Computed values

HfO2:Mg (Pca2₁, 3.12% cation-site substitution, 1.56% of O sites vacant for charge balance), -1% biaxially strained (001) film, disorder represented by a single Hf31MgO63 SQS, concerted polarization flip, polar and spacer layers exchanging roles
functional: DFT (LDA)
remark: not checked against measurements
polarisation switching barrier: 73.6 meV per formula unit
E_reversed − E_initial (dopants fixed in place): 23.6 meV per formula unit
c-axis spontaneous polarization, half the polarization change on switching: 56.2 μC/cm2

amorphous SiO2 surface bearing 4.1 OH groups per nm², reaction Ru(tmm)(CO)3 → Ru(tmm)(CO)2* + CO (Ru(tmm)(CO)3 = tricarbonyl(trimethylenemethane)ruthenium) at a full inhibitor layer of trimethoxy(propyl)silane (bound by Si(nPr)(OMe)3 + H* → SiC5H13O2* + CH4O; 2.8 per nm²), less one molecule per cell,, in-plane cell area 1.45 nm²
functional: optB88-vdW//r²SCAN+rVV10
remark: not checked against measurements; an unconfirmed saddle; one patch of a glass that a learned potential made; the slab has a lower form
apparent activation energy relative to the separated reactants: 0.77 eV
activation barrier from the adsorbed state: 1.85 eV
E_TS(inhibited) − E_TS(uninhibited), each at its best site: 0.06 eV